Calculated properties

Crystal & System & Method & Remark & E$_{b}$ (positive = bound) vs. 2 isolated interstitial H atoms 2.1 Å into a-Al$_{2}$O$_{3}$, E$_{F}$ at the CBM of a-Al$_{2}$O$_{3}$ [eV] \\
\hline
missing O atom with 2 H atoms added, near the boundary of amorphous Al$_{2}$O$_{3}$ on amorphous SiO$_{2}$ & d$_{int}$ = 5.2 Å (in a-Al$_{2}$O$_{3}$, from interface #1) & HSE06 & one site in one model; not checked against measurements & -1.40 \\